When Li6NBr3 in P21/c is calculated with DFT (r2SCAN), the effective mass of electrons is 0.38 m_0.

When MgZnS2 in Cm is calculated with DFT (r2SCAN), the effective mass of electrons is 0.26 m_0.

When RbPaSe2Cl in P21/m is calculated with r²SCAN+rVV10, the effective mass of electrons is 18.00 m_0.

When Ra3USe7 in Imm2 is calculated with r²SCAN+rVV10, the effective mass of electrons is 0.48 m_0.

We ran r²SCAN+U+rVV10 on FeH2Br5 in P21/m and found that its effective mass of electrons is 8.30 m_0.

When Eu2ThH8 in Immm is calculated with DFT (r2SCAN), the effective mass of electrons is 2.30 m_0.

We ran DFT (r2SCAN) on delafossite SmCuO2 and found that its effective mass of electrons is 0.65 m_0.

When La2GeB2O8 in Pbcn is calculated with DFT (r2SCAN), the effective mass of electrons is 1.40 m_0.

We ran DFT (r2SCAN) on CaAl2Si2O8 in P-1 and found that its effective mass of electrons is 0.49 m_0.

We ran r²SCAN+rVV10 on Na3TmCl6 in R-3 and found that its effective mass of electrons is 4.90 m_0.

We ran DFT (r2SCAN) on CeCdPa2O8 in I-4m2 and found that its effective mass of electrons is 19.00 m_0.

We ran DFT (r2SCAN) on SrCrSeO6 in C2 and found that its effective mass of electrons is 23.00 m_0.

When LaTa3O9 in C2/m is calculated with DFT (r2SCAN), the effective mass of electrons is 0.52 m_0.

We ran r²SCAN+rVV10 on Ca3DyBi3 in Cc and found that its effective mass of electrons is 1.30 m_0.

When C28H26Mn2N4O10 in P-1 is calculated with r²SCAN+rVV10, the effective mass of electrons is 4.20 m_0.

When Na2LiTaSe4 in P-42m is calculated with r²SCAN+rVV10, the effective mass of electrons is 2.00 m_0.